Simulation summary

Compound & Space group & Case & Method & Remark & Result \\
\hline
Al2Sn2Se3S & Fmm2 & - & LDA & - & mean atomic volume 24.1 Å³ per atom \\
TiIrCdAl & F-43m & - & r2SCAN & - & mean atomic volume 15.7 Å³ per atom \\
YScAu2Ge2 & P3m1 & -0.8% biaxial strain in the (0001) plane & PBEsol & doubtful: the average over energy may be far from the value at the Fermi level itself, and can even change the other way & electronic density of states near the Fermi level (within about 0.2 eV) 0.323 states/eV per atom \\
InS & Pnnm, No. 58 & +1% (100) biaxial strain & PBEsol & - & lowest zone-centre optic mode frequency (negative when imaginary) 41.44 cm⁻¹; mean electronic dielectric constant ε∞ 10.84; mean long-wavelength refractive index 3.293 \\
BaSrHf3O8 & Cm, No. 8 & - & HLE17 & - & average electron effective mass 1.89 m_0 \\
BSCl & P21/m & - & r²SCAN+D3(BJ) & - & ΔHf -0.77 eV/atom \\
V2Zn2C & R-3m, No. 166 & - & HSE06 & - & lowest zone-centre optic mode frequency (negative when imaginary) 80.69 cm⁻¹ \\
Pd2InAl & P63/mmc & - & PBEsol & without LO-TO splitting & highest-frequency Γ mode without LO–TO splitting 307 cm⁻¹ \\